{"compound": "CrFe5Ni6", "space_group": "C2/m", "method": "HISS", "net magnetization [μB/atom]": 1.8}